Simulation summary

W₂S₃Te (Pm) by r2SCAN+D3(BJ) => mean atomic volume 20 Å³/atom
MgSb₂F₈ (C2/m) by r2SCAN+D4+SOC (remark: doubtful) => effective mass of electrons 1.58 m0
RbO2Cl (Cmcm), +3.6% shear strain between [001] and [100] by PBE0 => theoretical minimum vertical band gap 5.529 eV
AlInMgTe₄ (I-4) by HISS+SOC (remark: without LO-TO splitting) => top zone-centre optical mode 325 1/cm